- clean α-Al$_2$O$_3$(0001), surface Al atom (bonded to 3 O, and to C of the adsorbate; 0.6 Å above the adsorbate-free surface's top heavy atom) beside reacted GaEt3 (split into C4H10Ga (on Al and O) and C2H5 (on Al)), coverage 0.73 per nm²: PBEsol ΔSCF on r2SCAN+rVV10 geometries (remark: its lab check passed, but had no case like this; other products may be lower) core-level Al 2p3/2 binding-energy shift (relative to the substrate's own line) -0.91 eV